compound, system, functional, remark, mean Ni-N bond length between added atoms and the substrate [Å], mean Ni-Ta bond length between added atoms and the substrate [Å], mean Si-N bond length between added atoms and the substrate [Å], mean Si-Ta bond length between added atoms and the substrate [Å]
Si-terminated fluorite NiSi2(111) under a thin melt-quenched TaN layer, "overlayer of 44 atoms/nm², averaged over 2 samples, substrate cut with its top layer 0.78 Å above the next (Ni) layer, surface cell area 151 Å²", r2SCAN, a learned potential made the layer, 1.92, 2.95, 1.82, 2.75